non-crystalline In–Ga–Zn oxide with [In]:[Ga]:[Zn] = 2:1:2, O atom (bonded to 1 Ga and 2 Zn at 1.82 to 2.00 Å), quenched, defect-free, sample ID 5
functional: HSE06 on r²SCAN geometries
remark: such values missed their lab check; a learned potential made the glass
C_Q (e²qQ/h) of ¹⁷O: -2.29 MHz

amorphous In-Ga mixed oxide with a molar In-to-Ga ratio of 1:2, O atom (bonded to 2 In and 1 Ga; 2.66 Å from the defect) at interstitial H (charge -1; as H on metal; nearest metals Ga at 1.6 Å, In at 1.9 Å, Ga at 2.9 Å, Ga at 3.3 Å and In at 3.6 Å)
functional: HSE06 on r²SCAN geometries
remark: such values missed their lab check; a learned potential made the glass; usually not the lowest form at this charge
C_Q (e²qQ/h) of ¹⁷O: 3.70 MHz

amorphous In-Ga-Zn oxide (In:Ga:Zn = 1:4:1), O atom (bonded to 1 In and 2 Ga at 1.81 to 2.12 Å), defect-free, quenched sample 8
functional: r2SCAN
remark: such values missed their lab check; a learned potential made the glass
C_Q (e²qQ/h) of ¹⁷O: 5.25 MHz
EFG asymmetry parameter η: 0.56

non-crystalline In–Ga–Zn oxide with [In]:[Ga]:[Zn] = 1:2:1, O atom (bonded to 3 In at 2.08 to 2.15 Å), quenched, defect-free, sample ID 6
functional: r2SCAN
remark: such values missed their lab check; a learned potential made the glass
C_Q (e²qQ/h) of ¹⁷O: 4.51 MHz
EFG asymmetry parameter η: 0.40

amorphous Ga-Zn oxide (Ga:Zn = 1:1), O atom (bonded to 1 Ga and 3 Zn at 1.85 to 2.08 Å), defect-free, quenched sample 8
functional: HSE06 on r²SCAN geometries
remark: such values missed their lab check; a learned potential made the glass
C_Q (e²qQ/h) of ¹⁷O: -3.33 MHz

amorphous Ga-Zn mixed oxide with a molar Ga-to-Zn ratio of 5:1, O atom (bonded to 2 Ga and 1 Zn; 3.09 Å from the defect) at an O vacancy holding one H (charge +1; as H on metal; the missing O was bonded to 3 Ga; nearest metals Ga at 1.7 Å, Ga at 1.8 Å, Ga at 2.6 Å, Ga at 3.3 Å and Ga at 3.4 Å)
functional: HSE06 on r²SCAN geometries
remark: such values missed their lab check; a learned potential made the glass; includes a lasting rearrangement of the glass
C_Q (e²qQ/h) of ¹⁷O: 5.37 MHz

amorphous In-Ga-Zn oxide (In:Ga:Zn = 2:3:1), O atom (bonded to 1 In, 2 Ga and 1 Zn at 1.86 to 2.33 Å), defect-free, quenched sample 7
functional: r2SCAN
remark: such values missed their lab check; a learned potential made the glass
C_Q (e²qQ/h) of ¹⁷O: -3.02 MHz
EFG asymmetry parameter η: 0.66

non-crystalline In–Ga–Zn oxide with [In]:[Ga]:[Zn] = 10:1:1, O atom (bonded to 3 In and 1 Ga; 3.08 Å from the defect) at an O vacancy with one H 2.5 Å away (charge -1; as H on metal; the missing O was bonded to 2 In and 1 Ga; the metals nearest to the vacant site are In at 1.4 Å, Ga at 1.6 Å, In at 2.2 Å, In at 3.2 Å and In at 3.5 Å)
functional: HSE06 on r²SCAN geometries
remark: such values missed their lab check; a learned potential made the glass; metals trap two of the electrons, and in HSE06 such forms are almost never as stable as charge +1
C_Q (e²qQ/h) of ¹⁷O: -3.83 MHz

amorphous Ga-Zn mixed oxide with a molar Ga-to-Zn ratio of 1:2, O atom (bonded to 2 Ga and 1 Zn; 2.77 Å from the defect) at an O vacancy (charge 0; the missing O was bonded to 1 Ga and 3 Zn; nearest metals Zn at 1.4 Å, Ga at 1.7 Å, Zn at 2.5 Å, Zn at 2.7 Å and Zn at 2.8 Å)
functional: r2SCAN
remark: such values missed their lab check; a learned potential made the glass
C_Q (e²qQ/h) of ¹⁷O: 4.03 MHz
EFG asymmetry parameter η: 0.64

non-crystalline In–Ga–Zn oxide with [In]:[Ga]:[Zn] = 1:1:4, O atom (bonded to 1 In, 1 Ga and 2 Zn at 1.98 to 2.22 Å), quenched, defect-free, sample ID 6
functional: r2SCAN
remark: such values missed their lab check; a learned potential made the glass
C_Q (e²qQ/h) of ¹⁷O: 1.65 MHz
EFG asymmetry parameter η: 0.70

amorphous In-Ga-Zn oxide (In:Ga:Zn = 3:1:1), O atom (bonded to 2 In and 3 Zn at 2.06 to 2.49 Å), defect-free, quenched sample 8
functional: r2SCAN
remark: such values missed their lab check; a learned potential made the glass
C_Q (e²qQ/h) of ¹⁷O: -2.18 MHz
EFG asymmetry parameter η: 0.61

amorphous In-Ga oxide (In:Ga = 1:1), O atom (bonded to 3 In and 1 Ga; 3.53 Å from the defect) at interstitial H (charge +1; as a hydroxyl; nearest metals In at 2.4 Å, Ga at 2.4 Å, Ga at 2.5 Å, In at 2.6 Å and In at 3.8 Å)
functional: r2SCAN
remark: such values missed their lab check; a learned potential made the glass
C_Q (e²qQ/h) of ¹⁷O: 2.83 MHz
EFG asymmetry parameter η: 0.66